Computed values

r2SCAN with spin–orbit coupling gives YBi<sub>3</sub>S<sub>6</sub> (P2<sub>1</sub>/m) a VB spin splitting of 0.00 meV, a linear spin-splitting coefficient for holes of 0.00 eV Å, a SOC-induced conduction-band spin splitting of 0.00 meV and a SOC-induced spin-splitting parameter α (conduction band) of 0.00 eV Å.
r²SCAN gives Au<sub>2</sub>F (C2) a product of resistivity and electron mean free path along the least favourable axis of 38.5 ×10⁻¹⁶ Ω m².
r2SCAN+U gives YbCo<sub>4</sub>O<sub>8</sub> (C2/m) a mean Bader atomic volume of ytterbium of 13.2 Å3, a mean Bader atomic volume of cobalt of 7.0 Å3 and a mean Bader atomic volume of oxygen of 12.6 Å3.
r²SCAN predicts that MgSn(PO<sub>4</sub>)<sub>2</sub> (C2/m) has a C11 of 156 GPa, a C12 of 71.3 GPa, a C13 of 32.1 GPa, a C22 of 291 GPa, a C23 of 56.2 GPa and a C33 of 130 GPa.
r²SCAN gives NaRaY(BO<sub>3</sub>)<sub>2</sub> (R-3) a mean Bader atomic volume of sodium of 9.9 Å3, a mean Bader atomic volume of radium of 28.1 Å3, a mean Bader atomic volume of yttrium of 12.3 Å3, a mean Bader atomic volume of boron of 1.7 Å3 and a mean Bader atomic volume of oxygen of 16.9 Å3.
r²SCAN gives copper sulfate (C2/c) a C11 of 95.7 GPa, a C12 of 24.2 GPa, a C13 of 12.4 GPa, a C22 of 30.9 GPa, a C23 of 16.6 GPa and a C33 of 59.6 GPa.
r²SCAN predicts that Sr<sub>2</sub>Pt<sub>3</sub>Zn<sub>4</sub>Sn (P-4m2) has an abs. cross section per particle volume (small sphere in water, 400–700 nm) of 20 μm²/μm³ and an abs. cross section per particle volume (small sphere in water, 700–1350 nm) of 5.6 μm²/μm³.
r²SCAN gives BaCu(SeO<sub>3</sub>)<sub>2</sub> (Pmn2<sub>1</sub>) a magnetic moment on the copper atom of 0.68 μ_B.
r2SCAN with spin–orbit coupling gives C<sub>13</sub>H<sub>9</sub>FN<sub>2</sub>O<sub>4</sub> (P2<sub>1</sub>) a VB spin splitting of 0.00 meV and a SOC-induced conduction-band spin splitting of 0.00 meV.
r²SCAN gives Ca<sub>3</sub>AuGa<sub>3</sub>Sn<sub>2</sub> (P-62m) an interband contribution to ε<sub>2</sub> at 0.5 eV of 8.1, an interband contribution to ε<sub>2</sub> at 0.75 eV of 12, an interband contribution to ε<sub>2</sub> at 1 eV of 33, an interband contribution to ε<sub>2</sub> at 1.25 eV of 58, an interband contribution to ε<sub>2</sub> at 1.5 eV of 33 and an interband contribution to ε<sub>2</sub> at 2 eV of 34.
r2SCAN+U+rVV10 predicts that O3-nickel dioxide has an E<sub>form</sub> of -0.65 eV per atom.
r²SCAN predicts that RbBiNb2O7 (Pmc21) has a r²SCAN bandgap excluding SOC of 3.05 eV.